Within a learned potential, on a structure that the potential relaxed and DFT didn't, Ir₂Sn₂Zn (space group P4̄c2) is found to have an equilibrium volume V0 from ML force field relaxation only (no DFT relaxation) of 17.61 A^3/atom, a MLIP formation energy (MLIP-relaxed structure, no DFT relaxation) of -0.219 eV atom⁻¹ and a MLIP energy above competing phases (MLIP-relaxed structure, no DFT relaxation) of 83 meV/atom.
Within DFT-r2SCAN, CaInO (space group P4/mmm) is found to have a calculated E_gap of 0.00 eV.
Within linear response in PBEsol, Hf₅Si₃ (space group I4/mcm) is found to have an electron-phonon coupling constant of 0.58.
LiAl2GeAs (space group P3m1) (temperature: 300) was studied in Boltzmann equation in PET-MAD, on a structure that the potential relaxed and DFT didn't, where its directionally averaged lattice contribution to the thermal conductivity at room temperature (MLFF + BTE) equals 2.56 W/m·K, its lattice contribution to the thermal conductivity at room temperature, maximum over all directions (Boltzmann transport, machine-learnt potential) equals 3.37 W/m·K, its κL along the lowest-κ direction at room temperature (MLIP, BTE) equals 0.95 W/m·K, its max/min LTC anisotropy at room temperature (MLIP-BTE) equals 3.54, its mean phonon thermal conductivity κph at room temperature for isotopically pure material (Boltzmann transport, machine-learned force field) equals 2.58 W/m·K and its mode-averaged relative phonon linewidth ⟨Γ/ω⟩ (MLFF + BTE, 300 K) equals 5.90 %.
CuLi₅O₃ (space group P3m1) was studied in r2SCAN+U, where its net magnetic moment μ equals 0.00 μB per atom.
LiRh₄Ru₇ (space group P6̄m2) was studied in DFT-r2SCAN, where its ΔE vs. competing phases equals 29 meV/atom, its cohesive energy equals 5.64 eV atom⁻¹ and its DOS at EF equals 0.80 per eV per atom.
Co₂Ni (space group Pnma) was studied in DFT-r2SCAN, where its heat of formation equals -0.01 eV atom⁻¹.
Within DFT-r2SCAN, beryllium silicon nitride (space group P4₁2₁2) is found to have a lattice thermal conductivity along the a axis at room temperature from the Boltzmann transport equation with r2SCAN of 101.35 W/m·K, a r2SCAN lattice thermal conductivity κL in the b direction at room temperature from the phonon Boltzmann equation of 101.35 W/m·K, a lattice thermal conductivity κL in the c direction at room temperature from the phonon BTE with the r2SCAN functional of 146.16 W/m·K, a phonon mean free path at which the normalized cumulative κL reaches 0.5 (BTE with r2SCAN, T = 300 K) of 240.1 nm, a κL (avg., isotopically pure, 300 K, r2SCAN-BTE) of 118.90 W/m·K and a four-phonon (4ph) share of scattering among the phonons responsible for heat transport at room temperature from the Peierls–Boltzmann equation in r2SCAN of 2.0 %.